Calculated properties

At the r²SCAN level, an O atom (bonded to 1 In and 3 Zn; to 4 Zn without the defect; 2.79 Å from the defect) at interstitial H (charge -1; as H on metal; nearest metals Zn at 1.7 Å, Zn at 1.7 Å, Zn at 2.5 Å, Zn at 2.7 Å and In at 3.0 Å) in a-In–Ga–Zn–O with cation ratio In:Ga:Zn = 2:1:3 (remark: not checked against measurements; a learned potential made the glass; usually not the lowest form at this charge; includes a lasting rearrangement of the glass; without the cell's charged background, about 0.2 eV higher per unit of positive charge; with the core hole its sign may differ) shows an initial-state O 1s binding-energy shift (relative to its element's mean in the defect-free film) of -0.04 eV and an initial-state O 1s binding-energy shift (relative to the same atom without the defect) of 0.02 eV.
According to PBEsol on HSE06 geometries, the point defect Se_O in monoclinic ZrO₂ (charge +1, spin 1/2, on the O site with 3 Zr at a mean 2.09 Å, about C1 symmetry, nucleus: Zr with 6 O at 2.05 to 2.28 Å and 1 Se at 2.54 Å, 2.54 Å from the atom with the most spin) (remark: this charge is never the stable one) has a quadrupole coupling eQVzz/h of ⁹¹Zr of 32.0 MHz and a net spin on the atom (in its Voronoi cell) of 0.032 electrons.
According to HSE, a nearest-neighbor Y_Hf–Al_Hf pair in o-HfO₂ [Pca2₁] (charge -1, spin 1/2, about C1 symmetry, nucleus: O with 1 Al at 1.99 Å, 2 Hf at 2.06 to 2.19 Å and 1 O at 2.28 Å, 2.28 Å from the atom with the most spin) (remark: this charge is never the stable one; the electron may be partly the host's own) has an isotropic ¹⁷O hyperfine coupling a of -52.4 MHz, an axial ¹⁷O hyperfine coupling b (A∥ = a + 2b) of -43.0 MHz, a quadrupole coupling eQVzz/h of ¹⁷O of -3.21 MHz, a field-gradient asymmetry η of 0.32, a net spin on the atom (in its Voronoi cell) of 0.258 electrons and a net s spin on the atom (in its PAW sphere) of 0.008 electrons.
According to r²SCAN+rVV10, the band of the rock of CH3 bonded to C (mixed with the C-O stretch of O bonded to C and Hf; the 2nd highest in wavenumber of 5 such; 2 modes per cell) at the reacting site after the step O-H* + Hf(OiPr)4 → O-Hf(OiPr)3* + iPrOH on α-cristobalite SiO2(101) with 4.9 single silanols per nm² (1.6 nm² cell) (remark: the product may have lower forms) has a share of the named motion in the band of 62 %.
According to rev-vdW-DF2, adsorbed N atom on the (0001) surface of Ru precovered with 1.3 CF3C(O)CHC(O)CF3 per nm² (1.59 nm² cell, hfac: hexafluoroacetylacetonate) (remark: this method missed its lab check on clean surfaces) has a formation energy (against NH3(g) and H2(g)) of -0.42 eV.
At the r²SCAN level, a Ga atom (neighbours O at 1.87, 1.92, 1.98 and 2.13 Å; H at 1.63 Å; nearest metal Ga at 3.11 Å; 1.63 Å from the defect) at interstitial H (charge -1; as H on metal; nearest metals Ga at 1.6 Å, Ga at 2.0 Å, Ga at 2.9 Å, Ga at 3.0 Å and In at 3.1 Å) in amorphous In-Ga oxide (In:Ga = 1:2) (remark: not checked against measurements; a learned potential made the glass; usually not the lowest form at this charge; without the cell's charged background, about 0.2 eV higher per unit of positive charge; with the core hole its sign may differ) shows an initial-state Ga 1s binding-energy shift (relative to its element's mean in the defect-free film) of -0.27 eV and an initial-state Ga 1s binding-energy shift (relative to the same atom without the defect) of -0.46 eV.
According to transition-state theory on HSE06-D3(BJ)//r²SCAN+rVV10, the reaction GeH3SiH3(g) + H* → GeH3* + SiH4(g) (exchange with a surface group; the molecule's Ge atom gives one of its own H atoms to the leaving group, and takes the surface's) at a surface Si atom on H:Si(111) surface (1.15 nm² cell) (remark: not checked against measurements) has a log10 of the rate of crossing the barrier in s⁻¹ (from the gas at 1 Torr, per free site, 400 °C) of -6.1, a log10 of the rate of crossing the barrier in s⁻¹ (from the gas at 1 Torr, per free site, 600 °C) of -3.9, a log10 of the rate of crossing the barrier in s⁻¹ (from the gas at 1 Torr, per free site, 800 °C) of -2.5, a log10 of the rate of crossing the barrier in s⁻¹ (from the gas at 1 Torr, per free site, 1000 °C) of -1.6, a log10 of the rate constant of crossing the barrier in s⁻¹ (from the adsorbed state, 400 °C) of 2.0 and a log10 of the rate constant of crossing the barrier in s⁻¹ (from the adsorbed state, 600 °C) of 4.5.
At the G0W0@ωB97X-D3(BJ)//ωB97X-D3(BJ) level, gaseous Si(NMe2)3(OEt) (name: tris(dimethylamino)(ethoxy)silane) shows a binding energy of occupied level 1 (counted from the highest, with levels of like energy grouped) of 8.1 eV, a binding energy of occupied level 2 (counted from the highest, with levels of like energy grouped) of 8.7 eV, a binding energy of occupied level 3 (counted from the highest, with levels of like energy grouped) of 10.5 eV, a binding energy of occupied level 4 (counted from the highest, with levels of like energy grouped) of 11.1 eV, a binding energy of occupied level 5 (counted from the highest, with levels of like energy grouped) of 12.2 eV and a binding energy of occupied level 6 (counted from the highest, with levels of like energy grouped) of 12.9 eV.
At the PBEsol ΔSCF on r²SCAN+rVV10 geometries level, a surface Co atom (bonded to 9 Co, and to N of the adsorbate; 0.1 Å above the adsorbate-free surface's top heavy atom; one of 3 alike) beside the adsorbed product of the step NMe2* → NMe* + CH3* (earlier: NMe2 is adsorbed alone) on pristine cobalt (0001) substrate (coverage 1.19 per nm²) (remark: its lab check passed, but had no case like this; its calibration, in a metal, may not carry over; the product may have lower forms; about the mean of a spin-split line) shows a core-level Co 2p3/2 binding energy (from the Fermi level, calibrated to one measured line) of 778.31 eV.
According to HSE, a nearest-neighbor Vac_Zn–Vac_Zn pair in zinc-blende ZnTe (in its lowest form at each charge) (remark: the pair may not be bound; not checked against measurements) has a transition level above the valence band top at a hydrostatic volume change of -1.5% (-2/-3) of 1.156 eV, a transition level above the valence band top at a hydrostatic volume change of +1.5% (-2/-3) of 1.238 eV, a transition level above the valence band top at -2% biaxial strain in the (001) plane in the most favourable orientation (-2/-3) of 1.162 eV, a transition level above the valence band top at +2% biaxial strain in the (001) plane in the most favourable orientation (-2/-3) of 1.187 eV, a transition level above the valence band top at -1% strain under uniaxial stress along [110] in the most favourable orientation (-2/-3) of 1.167 eV and a transition level above the valence band top at +1% strain under uniaxial stress along [110] in the most favourable orientation (-2/-3) of 1.194 eV.
At the ωB97X-D3(BJ) level, the transition state of the gas-phase ligand exchange W((CH3)3CN)2(N(CH3)2)2 + BH3 → WH((CH3)3CN)2(N(CH3)2) + BH2N(CH3)2 (singlet path, step 2 of 2) shows a W-N distance (bond that the reaction breaks) of 2.99 Å, a W-N Mayer bond order (bond that the reaction breaks) of 0.05, a B-H distance (bond that the reaction breaks) of 1.94 Å, a B-H Mayer bond order (bond that the reaction breaks) of 0.14, a W-H distance (bond that the reaction forms) of 1.75 Å and a W-H Mayer bond order (bond that the reaction forms) of 0.86.
At the rev-vdW-DF2 level, the band of the bend of NH bonded to Hf and Si (one mode per cell) at the reacting site after the step N-H* + N-Hf(NH2)3* → (N)2Hf(NH2)2* + NH3 (earlier: HfCl4 binds at N-H and loses Cl as HCl, then NH3 replaces the grafted group's Cl with NH2, releasing HCl (three times)) on (0001) surface of β-Si₃N₄ bearing 6.0 NH₂ and 6.0 NH per square nanometer (1.5 nm² cell) (remark: not checked against measurements; the product may have lower forms) shows an infrared intensity (per cell, field normal to the surface) of 25 km/mol.